DFT results

Cs4AgI3 [Cmmm] by r²SCAN+rVV10 => electron band mass 0.97 m0
TaSnS2 [P6_3/mmc, hexagonal] by r2SCAN => imaginary dielectric function ε2 (interband only) at 0.5 eV 23, imaginary dielectric function ε2 (interband only) at 0.75 eV 7.5, imaginary dielectric function ε2 (interband only) at 1 eV 12, imaginary dielectric function ε2 (interband only) at 1.25 eV 9.3, imaginary dielectric function ε2 (interband only) at 1.5 eV 9.4, imaginary dielectric function ε2 (interband only) at 2 eV 8.7